Calculated properties

Within DFT (r2SCAN), La2RuIrGe4 in Amm2 is found to have an Ir 5d orbital occupancy per atom of 8.1, a DOS-weighted average of E − E<sub>F</sub> over occupied Ir 5d states of -2.90 eV, a Ge 4s orbital occupancy per atom of 1.4, a DOS-weighted average of E − E<sub>F</sub> over occupied Ge 4s states of -8.87 eV, a Ge 4p orbital occupancy per atom of 2.7 and a DOS-weighted average of E − E<sub>F</sub> over occupied Ge 4p states of -3.11 eV.